Computed values

Crystal	Space group	Theory	Result
AgPtScO4	Imma	r²SCAN	hole effective mass along [100] 1.2 m₀; c-axis hole mass mh,c 2.1 m₀; hole mass along the b-axis 7.0 m₀
triclinic C₁₉H₁₆N₂O₂	#2	r2SCAN+rVV10	effective mass of holes at an angle of 11° to [011] 17 m₀; effective mass of holes at an angle of 12° to [011̄] 26 m₀
C12H8O3	P-1	r2SCAN+rVV10	mh* (17° from c*) 1.7 m₀; effective mass of holes at 16° to the b-axis 6.8 m₀
monoclinic LiMnP₂S₆	#15	r2SCAN+rVV10	effective mass of holes at an angle of 22° to [101] 4.5 m₀; hole mass along the b-axis 6.0 m₀; effective mass of holes at an angle of 7° to [101̄] 14 m₀